| Compound | Space group | Case | Method | Result |
|---|---|---|---|---|
| Mn2Rh2CoIrSi2 | P-4m2 | - | PBEsol | average DOS within approximately ±0.4 eV of the Fermi level 0.522 states/eV per atom; spin polarization P close to the Fermi level -0.72 %; largest atomic spin magnetic moment 3.459 Bohr magnetons; mixing enthalpy with respect to F-43m MnRhCoSi and F-43m MnRhIrSi 1.333 meV/atom |
| Br$_{5}$ClCs$_{2}$Ta | I4mm, tetragonal | - | HSE06 | average DOS within approximately ±0.4 eV of the Fermi level 0.425 states/eV per atom |
| CuNi$_{4}$Sc | F-43m, cubic | neutral copper vacancy, 24-atom simulation cell | HSE06 | average DOS within approximately ±0.4 eV of the Fermi level 0.553 states/eV per atom |
| Ca2Ir4ZnP3 | P-4m2 | neutral Ca interstitial, 30-atom cell | r2SCAN+SOC | average DOS within approximately ±0.4 eV of the Fermi level 0.338 states/eV per atom |